Simulation summary

tetragonal TlCeCu2F8 in I422, tetragonal by r2SCAN+U => 6s orbital population per Tl atom (occupied states) 1.9, barycentre of the filled part of the Tl 6s band referenced to the valence band edge Ev -3.43 eV, 6p orbital population per Tl atom (occupied states) 0.4, barycentre of the filled part of the Tl 6p band referenced to the valence band edge Ev -5.42 eV, 5d orbital population per Ce atom (occupied states) 1.0, barycentre of the filled part of the Ce 5d band referenced to the valence band edge Ev -6.02 eV
wurtzite CdTe in P63mc, hexagonal by r2SCAN+rVV10 => electron effective mass in the ab plane 0.11 m_e, conduction-band effective mass along c 0.094 m_e [experiment: CdTe (F-43m): electron mass = 0.11 m_e (density-of-states), electron mass = 0.11 m_e (298 K)]